Simulation summary

At the HSE level, orthorhombic Ga2RhMg3 (#71) (ε_[100] = -1%, uniaxial) (remark: doubtful: it relaxed to a cell whose proportions differ from the given one's by over 8%) shows a theoretical band gap of 0.0 eV.

According to GGA-PBEsol, monoclinic InHBr (#12) (remark: doubtful) has a min. optical phonon freq. at Γ (imag. as negative) of -76.25 cm^-1.